Simulation summary

N2H4* → 2 NH2* step on Ru(0001) bearing an adlayer of 5.9 CH3/nm², 1.02 nm² of surface per periodic cell by rev-vdW-DF2 (remark: not checked against measurements) => surface reaction energy ΔE, each adsorbate in its own cell -1.62 eV
SiH3SiH2–H bond-breaking step Si2H6* → SiH3SiH2* + H* on Si-terminated t-WSi2(112) with 4.8 CH3 nm⁻² preadsorbed, 1.24 nm² of surface per periodic cell by r2SCAN+rVV10//rev-vdW-DF2 (remark: not checked against measurements; the layer rearranges into a higher form than its reference, and a lower one may exist) => surface reaction energy ΔE, each adsorbate in its own cell 0.05 eV
HCHO* dissociation to CH2* + O* on F/Rh(111) with 11.9 F atoms/nm², 1.01 nm² of surface per periodic cell by rev-vdW-DF2 (remark: not checked against measurements) => surface reaction energy ΔE, each adsorbate in its own cell 1.04 eV
reaction MoBr* + H* → Mo* + HBr* on Si-terminated hexagonal MoSi2(10-11) by optB88-vdW//rev-vdW-DF2 (remark: this method puts whole depositions too far uphill) => surface reaction energy ΔE, each adsorbate in its own cell 2.29 eV
elementary step SiF4* → SiF3* + F* on the Si-precovered (10.1 per nm²) Si-terminated PtSi(011) surface, axes b < a < c, 1.58 nm² of surface per periodic cell by r2SCAN+rVV10//rev-vdW-DF2 (remark: not checked against measurements) => surface reaction energy ΔE, each adsorbate in its own cell -0.71 eV
reaction Ni(tmeda)Cl* → NiCl* + tmeda* on Al-terminated Ni2Al3(10-11), tmeda: tetramethylethylenediamine by rev-vdW-DF2 (remark: this method puts whole depositions too far uphill) => surface reaction energy ΔE, each adsorbate in its own cell 0.19 eV
the reaction Si2H6* → 2 SiH3* on Si-terminated CoSi2(111) precovered with 1.3 iPr-amd per nm², 1.49 nm² cell, iPr-amd: N,N'-diisopropylacetamidinate by r2SCAN+rVV10//rev-vdW-DF2 (remark: not checked against measurements) => surface reaction energy ΔE, each adsorbate in its own cell -1.70 eV
glassy Ta2O5, reaction Ta-O + HCl → Ta-Cl + H-O of one molecule with one Ta-O bond, attack on Ta bonded to 5 O, cleaving one 1.92 Å bond to O that bridges 2 Ta at 132°, site chosen for low product energy by r2SCAN on r2SCAN+rVV10 geometries (remark: the same calculation in r2SCAN+rVV10 missed its lab check on reaction energies; a learned potential made the glass; other bonds change too; the search is unsure in glasses with a metal; the molecule splits at another bond first; the attacked bond doesn't fully break) => reaction energy ΔE referenced to the isolated molecule and the bare glass, negative if favorable -0.72 eV